DFT (r2SCAN) run on InP, beryllium substituting for indium, lowest-energy structure taken separately for each charge finished: one third of the trace of the isotropic elastic dipole tensor, Tr(P)/3, in the -1 charge state with the Fermi energy at the valence-band edge (positive if the defect expands the lattice) = -10.9 eV